gaseous SiHClBr, name: bromochlorosilyl radical | binary-encounter-Bethe (BEB) theory on Hartree-Fock orbitals with an ωB97M-V threshold (remark: not checked against measurements) | Maxwell-averaged electron ionisation rate coefficient ⟨σv⟩ at T_e = 2 eV: 3.3e-16 m³/s | Maxwell-averaged electron ionisation rate coefficient ⟨σv⟩ at T_e = 3 eV: 2.5e-15 m³/s | Maxwell-averaged electron ionisation rate coefficient ⟨σv⟩ at T_e = 5 eV: 1.6e-14 m³/s | Maxwell-averaged electron ionisation rate coefficient ⟨σv⟩ at T_e = 10 eV: 7.9e-14 m³/s
gaseous MoCl(OH), name: chloro(hydroxo)molybdenum | binary-encounter-Bethe (BEB) theory on Hartree-Fock orbitals with an ωB97M-V threshold (remark: not checked against measurements; Hartree-Fock's electronic state may differ from DFT's) | Maxwell-averaged electron ionisation rate coefficient ⟨σv⟩ at T_e = 2 eV: 3.3e-16 m³/s | Maxwell-averaged electron ionisation rate coefficient ⟨σv⟩ at T_e = 3 eV: 2.4e-15 m³/s | Maxwell-averaged electron ionisation rate coefficient ⟨σv⟩ at T_e = 5 eV: 1.5e-14 m³/s | Maxwell-averaged electron ionisation rate coefficient ⟨σv⟩ at T_e = 10 eV: 7.2e-14 m³/s